DFT results

Q: What does rev-vdW-DF2 give for the reaction Si2Cl6* → 2 SiCl3* on Ni/Si-terminated NiSi(010) (axes b < a < c) (remark: a lower path, on which other bonds change too, may exist; DFT didn't follow the whole path)?
A: The Si···Si distance in the TS, breaking bond is 2.36 Å, the magnitude of the imaginary frequency at the transition state in the rigid-slab approximation is 76 1/cm, the net QTAIM charge on the adsorbate in the transition state is -0.28 e and the zero-point energy correction to the forward activation energy is -0.02 eV.